formula & space group & case & theory & remark & result \\
\hline
L12 lanthanum tristannide & Pm-3m, #221 & - & r2SCAN & doubtful & DOS within ~0.2 eV of E_F 0.556 states/eV per atom \\
monoclinic V3Mn3Pb2 & Pm, #6 & - & revPBE & doubtful & DOS within ~0.2 eV of E_F 0.750 states/eV per atom; degree of spin polarisation around E_F 19.79 %; maximum atom-resolved spin moment 2.296 μ_B \\
orthorhombic HfZrTi2Si4 & Pmmm, #47 & - & r2SCAN & - & DOS within ~0.2 eV of E_F 0.500 states/eV per atom \\
tetragonal Y3Ti3Al2C2 & P4mm, #99 & +3% biaxial strain in the (100) plane & r2SCAN & - & DOS within ~0.2 eV of E_F 0.726 states/eV per atom \\
trigonal MgCu2ZnO4 & P3m1, #156 & - & PBE & - & DOS within ~0.2 eV of E_F 0.757 states/eV per atom \\
hexagonal nickel selenide & P63/mmc, #194 & at 7.5 GPa & r2SCAN & - & DOS within ~0.2 eV of E_F 0.599 states/eV per atom; average v_F 4.231 10⁵ m/s \\
niobium & - & - & AM05 & - & DOS within ~0.2 eV of E_F 1.457 states/eV per atom; average v_F 5.801 10⁵ m/s \\
tetragonal BaTi2SnS6 & P4/mmm, #123 & - & PBEsol & doubtful & DOS within ~0.2 eV of E_F 0.263 states/eV per atom \\
monoclinic NbVW2 & P2/m, #10 & +2.4% uniaxial strain along [010] & PBE & - & DOS within ~0.2 eV of E_F 0.804 states/eV per atom; average v_F 4.733 10⁵ m/s; ΔE vs. the undeformed cell 4.797 meV/atom; uniaxial stress σ (positive in tension) 3.959 GPa \\
rhombohedral HfWCSi & R3m, #160 & - & PBE & - & DOS within ~0.2 eV of E_F 0.391 states/eV per atom; average v_F 3.895 10⁵ m/s \\
trigonal NbMoS3Se & P3m1, #156 & at 1 GPa & LDA & - & DOS within ~0.2 eV of E_F 0.457 states/eV per atom \\
hexagonal ruthenium disulfide & P63/mmc, #194 & - & LDA & - & DOS within ~0.2 eV of E_F 0.899 states/eV per atom; ΔE relative to the pyrite structure 548.8 meV/atom \\